Calculated properties

- amorphous ZrO2, reaction Zr-O + H2 → Zr-H + H-O of one molecule with one Zr-O bond, at one 2.01 Å bond picked for a low transition state, with the attacked Zr bonded to 7 O, and the leaving O to 2 Zr at an angle of 150° to the bond, before the molecule comes: r2SCAN+rVV10 (remark: a learned potential made the glass) Bader atomic charge Q of the attacked zirconium centre 2.67 e, net atomic charge of the leaving O from Bader analysis -1.24 e